| formula | case | functional | remark | result |
|---|---|---|---|---|
| C on O's site near the interface of amorphous Al2O3 on amorphous InGa3Zn2O8 | 5.9 Å into the amorphous InGa3Zn2O8 from interface 1 | DFT-r2SCAN | one site in one model; one charge is only metastable; includes a wider rearrangement of the stack; an unsure charge correction; the same calculation in HSE06 missed its lab check | ε(+6/+4) − E_VBM, a-InGa3Zn2O8 2.75 eV |
| N on O's site near the interface of amorphous HfO2 on amorphous InGa3Zn2O8 | 1.5 Å into the amorphous InGa3Zn2O8 from interface 1, at a site bonded to 2 Ga + 1 Hf | TASK | one site in one model; a metastable level in HSE06; the glass itself may hold the carrier; includes a wider rearrangement of the stack; not converged with the cell's size; its depth differs with its charge; the same calculation in HSE06 missed its lab check | ε(+4/+1) − E_VBM, a-InGa3Zn2O8 1.76 eV |